Computed values

C3H9ClSn (space group P2_1/m); HSE06+D3; mean electron mass: 0.56 m_e
strontium cobalt arsenide SrCo6As2 (space group P4/mmm); GGA-PBEsol; density of states within about 0.2 eV of the Fermi level: 1.045 states/eV per atom; spin polarisation near the Fermi level: -31.05 %; largest spin moment on one atom: 1.773 μB; magnetocrystalline anisotropy (positive for an easy axis): -0.068 meV/atom; magnetocrystalline anisotropy per volume (positive for an easy axis): -0.769 MJ/m³; orbital moment of the most magnetic element: 0.047 μB
Ti-W-Mn compound TiWMn (space group I4mm), (110) in-plane biaxial strain of -1%; mBEEF (remark: doubtful: the reference from which the result counts may be unsound); energy relative to the unstrained cell: 6.187 meV/atom; mean in-plane stress, positive in tension: -2.217 GPa
HfSSe (space group C2/m), under an applied pressure of 3 GPa; HSE06+D3(BJ); calculated band gap: 1.02 eV
calcium copper iron germanide CaCuFeGe2 (space group I-4m2); HSE (remark: not the ground state); net moment: 0.57 μB/atom
Cr-Rh-Pt-Pd compound CrRhPtPd (space group P4mm); r²SCAN+rVV10; density of states within about 0.4 eV of the Fermi level: 0.821 states/eV per atom; largest spin moment on one atom: 2.777 μB
antifluorite Be2Si; LAK; volume: 12.3 Å³/atom
La3IrCuNiAl3 (space group P-62m); HSE (remark: doubtful: it includes the strain energy of another functional's geometry); energy of formation: -0.65 eV/atom